Within TPSSh, Fe2As2N3Br3 (P1) is found to have a calculated smallest direct gap of 1.165 eV and a largest spin moment on one atom of 3.501 μB.